beta-NaFeO2-type LiGaS2, (010) face, 3.9 Å thick film / PBE0@PBE / ionization potential (IP): 7.7 eV